DFT results

hybrid DFT (HSE06) predicts that Ba2Pd3Ga4Sn (C222) has a near-Fermi-level density of states (DOS, window half-width ≈ 0.4 eV) of 0.443 states/eV per atom.

DFT (r2SCAN) gives MgHg2Zn2Te5 (#44) a ΔEf of -0.5 eV atom⁻¹.

mBEEF predicts that Mo2W2PdPt7 (Pmm2) (remark: doubtful: it includes the strain energy of another functional's geometry) has a ΔEf of -0.4 eV atom⁻¹.

r2SCAN+D3(BJ)-ATM predicts that the (101) surface of MgSc5Zn4 (#123) (9.7 Å thick layer) has a surface formation energy of 1.7 J/m2.

DFT (PBEsol) gives FrRb4H5 (#71) a ΔEf of -0.2 eV atom⁻¹.

DFT (r2SCAN) predicts that the (010) surface of CsRb2LaF6 (#12) (14.0 Å thick layer) has a surface formation energy of 0.2 J/m2.

HSE12s predicts that the (001) surface of Nb2B3 (#63) (4.7 Å thick layer) (remark: doubtful: it includes the strain energy of another functional's geometry) has a surface formation energy of 3.5 J/m2.

DFT (PBEsol) predicts that substitutional Bi on the Ta site (BiTa) in Ta2GaC MAX phase (#194) (site fraction 1/16) has a substitutional energy of 5.3 eV.

SOGGA predicts that the neutral Rb self-interstitial (Rb_i) in Rb2MnSe2 (#72) (periodic cell with 30 atoms) (remark: not the ground state; doubtful: the moment doesn't fit the electron count, so bands are partly filled on this k-mesh) has a net magnetic moment of the simulation cell (spin only) of 29.11 Bohr magnetons and a max. atomic spin moment ms of 4.184 Bohr magnetons.

HISS gives CaO4Cl2 (Ccce) a theoretical energy gap of 5.5 eV.

hybrid DFT (HSE06) predicts that the (11-20) surface of BaRhBiO6 (#149) (8.1 Å thick layer) has a max. atomic spin moment ms of 0.411 Bohr magnetons.

DFT (PBEsol) predicts that Cd2SeS (#115) has a highest Γ-point phonon frequency of the simulation cell of 270.0 cm-1 and an E_mix (ref. CdS and CdSe, both F-43m) of 5.722 meV per atom.